Calculated properties

[r²SCAN+rVV10] Rb2ReBr4F2 [C2/m]: calculated least direct gap = 1.65 eV, calculated band gap with spin-orbit coupling = 1.50 eV
[r²SCAN+rVV10] rubidium neodymium bismuth sulfide (Rb2NdBiS4) [P2/m]: hole mass (along a) = 0.33 m_e, hole mass (along b) = 2.4 m_e, hole mass (normal to the ab plane) = 4.0 m_e
[DFT-HSE06] C13H18N2O7 [P1]: calculated least direct gap = 5.00 eV, calculated band gap with spin-orbit coupling = 4.94 eV
[DFT-r2SCAN] La2Ir3Ga5 [Ibam]: mean Bader basin volume (La) = 20.8 Å³, mean Bader basin volume (Ir) = 23.7 Å³, mean Bader basin volume (Ga) = 15.3 Å³
[DFT-r2SCAN] YMg9Pd3 [C2/m]: wavelength (dip in reflectance) = 420 nm, reflectance (dip in reflectance) = 49 %
[DFT-r2SCAN] intermetallic Hf2Ni3Ga5 [Cmc21]: nearest neighbours (Ni–Ga) = 2.36 Å, nearest neighbours (Hf–Ni) = 2.62 Å
[DFT-r2SCAN] intermetallic Ti2CoNi [P4/mmm]: unscreened plasma energy of free electrons = 3.72 eV, lowest plasmon = 8.31 eV, sunlight absorbed by an opaque piece = 45 %, daylight through a 10 nm film = 30 %, mean interband ε2 from 800 to 2500 nm = 37
[DFT-r2SCAN] intermetallic MgIn5Sn [P4/mmm]: interband ε2 (3 eV) = 6.5, interband ε2 (5 eV) = 1.5